At the r2SCAN+rVV10 level, GeTeSe (space group No. 11) shows a main component V_zz of the EFG tensor at Ge of -5.25 ×10²¹ V/m², an asymmetry parameter η of the Ge EFG tensor of 0.28, a Ge quadrupolar coupling constant C_Q (absolute value) of 24.9 MHz, a frequency of the uppermost Ge NQR line of 4.12 MHz, a main component V_zz of the EFG tensor at Te of -69.0 ×10²¹ V/m² and an asymmetry parameter η of the Te EFG tensor of 0.03.
At the r2SCAN level, GaBa2 (space group No. 62) shows a main component V_zz of the EFG tensor at Ga of 4.87 ×10²¹ V/m², an asymmetry parameter η of the Ga EFG tensor of 0.39, a Ga quadrupolar coupling constant C_Q (absolute value) of 20.2 MHz and a frequency of the uppermost Ga NQR line of 10.3 MHz.
At the r2SCAN level, YbB2C (space group No. 135) shows an electronic density of states at the Fermi level N(E_F) of 0.40 per eV per atom.
At the r2SCAN level, Zn3CuHf3 (space group No. 44) shows a total spin mag. moment incl. SO coupling of 0.48 μB per formula unit.